{"formula": "Mg₂CdS₃", "sg": "Cmc2₁", "xc": "DFT-LDA", "remark": "doubtful: it includes the strain energy of another functional's geometry", "enthalpy of mixing ΔH_mix from the P63mc end members CdS and MgS [meV per atom]": 0.171}